| Crystal | Symmetry | Case | Theory | Remark | per-atom excess energy E_exc vs. bulk (0 K) [eV per atom] | Effective surface energy γ_eff at 0 K (excess energy per nominal area) [J/m²] |
|---|---|---|---|---|---|---|
| orthorhombic Ru2Si | Pnma, orthorhombic | free-standing 0.61 nm diameter [100] nanowire, modeled as a periodic Ru8Si4 cell of 12 atoms | DFT (r2SCAN) | not checked against measurements; magnetic here, unlike the bulk, perhaps spuriously | 1.453 | 2.75 |